First-principles data

Task: estimate the r²SCAN result for an O atom (bonded to 2 In and 1 Zn; 3.43 Å from the defect) at an O vacancy holding one H (charge +1; as H on metal; the missing O was bonded to 3 In and 1 Ga; nearest metals Ga at 1.9 Å, In at 2.3 Å, In at 2.4 Å, In at 2.5 Å and In at 3.0 Å) in amorphous InGaZnO4 of low density (5.53 g/cm³) (remark: not checked against measurements; a learned potential made the glass; without the cell's charged background, about 0.2 eV higher per unit of positive charge; with the core hole its sign may differ).
Answer: O 1s BE shift (initial state only) vs. mean O BE of the defect-free film -0.49 eV and defect-induced initial-state shift in the O 1s binding energy of the same atom 0.09 eV

Q: What does r²SCAN give for an O atom (bonded to 3 In; 2.13 Å from the defect) at interstitial H (charge -1; as a hydroxyl; nearest metals In at 2.6 Å, In at 2.7 Å, In at 3.0 Å, Zn at 3.0 Å and In at 3.2 Å) in amorphous mixed oxide of indium, gallium and zinc in the atomic proportions 4:2:3 (remark: not checked against measurements; a learned potential made the glass; metals trap two of the electrons, and in HSE06 such forms are almost never as stable as charge +1; without the cell's charged background, about 0.2 eV higher per unit of positive charge; with the core hole its sign may differ)?
A: The O 1s BE shift (initial state only) vs. mean O BE of the defect-free film is -0.13 eV and the defect-induced initial-state shift in the O 1s binding energy of the same atom is 0.15 eV.

Q: What does r²SCAN give for an O atom (bonded to 3 In; to 2 In and 1 Zn without the defect; 1.68 Å from the defect) at an O vacancy (charge +2; the missing O was bonded to 4 In; nearest metals In at 2.1 Å, In at 2.3 Å, In at 2.3 Å, In at 2.6 Å and Zn at 3.0 Å) in amorphous In-Zn oxide (In:Zn = 1:1) (remark: not checked against measurements; a learned potential made the glass; without the cell's charged background, about 0.2 eV higher per unit of positive charge; with the core hole its sign may differ)?
A: The O 1s BE shift (initial state only) vs. mean O BE of the defect-free film is -0.13 eV and the defect-induced initial-state shift in the O 1s binding energy of the same atom is 0.41 eV.

Task: estimate the r²SCAN result for an O atom (bonded to 4 Zn; 3.74 Å from the defect) at an O vacancy holding two H (charge +2; as one H on metal and a hydroxyl; the missing O was bonded to 4 Zn; nearest metals Zn at 2.1 Å, Zn at 2.2 Å, Zn at 2.3 Å, Zn at 2.8 Å and Zn at 3.7 Å) in a-GaZnO (Ga:Zn = 1:5) (remark: not checked against measurements; a learned potential made the glass; without the cell's charged background, about 0.2 eV higher per unit of positive charge; with the core hole its sign may differ).
Answer: O 1s BE shift (initial state only) vs. mean O BE of the defect-free film 0.42 eV and defect-induced initial-state shift in the O 1s binding energy of the same atom -0.05 eV

Task: estimate the r²SCAN result for an O atom (bonded to 1 In and 2 Ga; 2.79 Å from the defect) at interstitial H (charge +1; as a hydroxyl; nearest metals Zn at 2.3 Å, Ga at 2.4 Å, Ga at 2.7 Å, Zn at 2.9 Å and Zn at 3.1 Å) in amorphous mixed oxide of indium, gallium and zinc in the atomic proportions 1:1:2 (remark: not checked against measurements; a learned potential made the glass; includes a lasting rearrangement of the glass; without the cell's charged background, about 0.2 eV higher per unit of positive charge; with the core hole its sign may differ).
Answer: O 1s BE shift (initial state only) vs. mean O BE of the defect-free film 0.83 eV and defect-induced initial-state shift in the O 1s binding energy of the same atom 0.05 eV

Task: estimate the r²SCAN result for an O atom (bonded to 2 In and 1 Ga; 2.15 Å from the defect) at an O vacancy holding two H (charge +2; as one H on metal and a hydroxyl; the missing O was bonded to 1 In and 2 Ga; nearest metals In at 1.8 Å, Ga at 1.8 Å, Ga at 2.7 Å, Ga at 2.9 Å and Ga at 3.5 Å) in amorphous In-Ga oxide (In:Ga = 3:1) (remark: not checked against measurements; a learned potential made the glass; without the cell's charged background, about 0.2 eV higher per unit of positive charge; with the core hole its sign may differ).
Answer: O 1s BE shift (initial state only) vs. mean O BE of the defect-free film -0.62 eV and defect-induced initial-state shift in the O 1s binding energy of the same atom 0.37 eV

Task: estimate the r²SCAN result for an O atom (bonded to 2 Ga and 1 Zn; 2.88 Å from the defect) at an O vacancy (charge 0; the missing O was bonded to 2 Ga and 1 Zn; nearest metals Zn at 1.6 Å, Ga at 1.6 Å, Ga at 1.6 Å, Ga at 3.1 Å and Ga at 3.3 Å) in amorphous mixed oxide of indium, gallium and zinc in the atomic proportions 1:2:1 (remark: not checked against measurements; a learned potential made the glass; with the core hole its sign may differ).
Answer: O 1s BE shift (initial state only) vs. mean O BE of the defect-free film 0.18 eV and defect-induced initial-state shift in the O 1s binding energy of the same atom 0.04 eV

Q: What does r²SCAN give for an O atom (bonded to 1 In, 1 Ga and 2 Zn; to 1 In, 1 Ga and 1 Zn without the defect; 2.70 Å from the defect) at an O vacancy holding two H (charge 0; as two H on metals; the missing O was bonded to 3 In and 1 Zn; nearest metals In at 2.0 Å, In at 2.2 Å, In at 2.3 Å, Zn at 3.1 Å and Ga at 3.6 Å) in amorphous In-Ga-Zn oxide (In:Ga:Zn = 2:1:1) (remark: not checked against measurements; a learned potential made the glass; with the core hole its sign may differ)?
A: The O 1s BE shift (initial state only) vs. mean O BE of the defect-free film is 0.30 eV and the defect-induced initial-state shift in the O 1s binding energy of the same atom is 0.15 eV.

Task: estimate the r²SCAN result for an O atom (bonded to 2 In and 1 Zn; to 2 In and 2 Zn without the defect; 2.71 Å from the defect) at an O vacancy (charge 0; the missing O was bonded to 1 In and 3 Zn; nearest metals In at 1.5 Å, Zn at 1.5 Å, Zn at 2.4 Å, Zn at 2.9 Å and In at 3.5 Å) in amorphous mixed oxide of indium, gallium and zinc in the atomic proportions 5:1:6 (remark: not checked against measurements; a learned potential made the glass; it may ionize in a larger cell; with the core hole its sign may differ).
Answer: O 1s BE shift (initial state only) vs. mean O BE of the defect-free film -0.40 eV and defect-induced initial-state shift in the O 1s binding energy of the same atom -0.04 eV

Task: estimate the r²SCAN result for an O atom (bonded to 1 Ga and 2 Zn; 2.66 Å from the defect) at interstitial H (charge -1; as a hydroxyl; nearest metals Zn at 2.5 Å, Ga at 2.5 Å, In at 2.6 Å, Zn at 2.6 Å and Zn at 2.9 Å) in amorphous mixed oxide of indium, gallium and zinc in the atomic proportions 1:3:6 (remark: not checked against measurements; a learned potential made the glass; metals trap two of the electrons, and in HSE06 such forms are almost never as stable as charge +1; includes a lasting rearrangement of the glass; without the cell's charged background, about 0.2 eV higher per unit of positive charge; with the core hole its sign may differ).
Answer: O 1s BE shift (initial state only) vs. mean O BE of the defect-free film -0.20 eV and defect-induced initial-state shift in the O 1s binding energy of the same atom -0.03 eV